Computed values

crystal  system  theory  remark  result
Ruddlesden–Popper TiLaKO₄  +0.8% (001) biaxial strain  DFT-PBEsol  doubtful  reciprocal of the direction-averaged inverse hole effective mass 4.455 mₑ
SnS2  sheet, +1.5% biaxial strain in its plane  DFT (LDA)  -  reciprocal of the direction-averaged inverse hole effective mass 0.448 mₑ; energy difference ΔE with respect to the unstrained lattice 4.405 meV atom⁻¹; average in-plane stress (tensile positive) 1.358 N/m